Computed values

- cubic AlAs (F-43m), non-dissociated screw dislocation, Burgers vector 1/2⟨110⟩, line along ⟨110⟩, core structure: glide set, reconstructed with a double period, dipole array with cores 20 Å apart: r²SCAN (remark: not checked against measurements) shortest Al-As bond (at the core) 2.40 Å, longest Al-As bond (at the core) 2.60 Å, As-As bond length (at the core) 2.60 Å, Al-Al bond length (at the core) 2.74 Å